Q: What does HISS give for C on O's site in HfO2 in Pca21 (on the O site with 3 Hf neighbours at a mean 2.10 Å, net spin 0 μB at charge 0 and 1 μB at charge -1, in a metastable form at charge -1) (remark: a lower electronic state was found; such values missed their lab check)?
A: The vertical optical transition energy for electron ionization at q = -1 is 4.63 eV and the vertical optical emission energy, defect to valence band, charge -1 before capture is 2.33 eV.